r2SCAN+rVV10 run on film of cubic SrF2(110) on hexagonal CaIn2P2(10-10), fit 2 finished: work of separation = 0.492 J/m², shortest distance across = 2.32 Å, interface dipole = -1.49 eV